Simulation summary

crystal	space group	functional	average volume per atom [Å³ per atom]
Ge3SSeTe	Cm	PET-OMAD-S (machine-learned potential)	23.1